Computed values

With DD-RSH-CAM with spin-orbit coupling, we obtain for PbBeF4 (space group I-42m, No. 121) a calculated electronic band gap of 7.8 eV.
Calculations on RbMgAlF6 (space group Imma, No. 74) with r2SCAN+rVV10 yield a calculated electronic band gap of 7.5 eV.